{"compound": "TaRh2", "space_group": "Cmcm", "system": "on the lattice of TaPt2", "method": "GGA-PBEsol", "mean density of states in a window of roughly ±0.2 eV centred on EF [states/eV per atom]": 0.936, "polarization-averaged intraband plasma energy [eV]": 3.773, "directionally averaged resistivity–mean free path product [10⁻¹⁶ Ω m²]": 11.87}
{"compound": "LiGeSb", "space_group": "P63mc", "method": "GGA-PBEsol", "remark": "without LO-TO splitting", "highest Γ-point phonon frequency [cm⁻¹]": 297}